Calculated properties

MACE-MPA-0 (machine-learned potential) predicts that the Bi2O2S (100) surface [I4/mmm] (slab thickness = 3.8 Å) has a surface energy γ of 0.31 J/m2.

DFT (PBE) predicts that a neutral C antisite on the Si site (C_Si) (site 5 of 5) in Si5C3Ge2 [R3m] (30-atom host supercell) has a density of states N(E) averaged over approximately EF ± 0.4 eV of 0.212 states/eV per atom.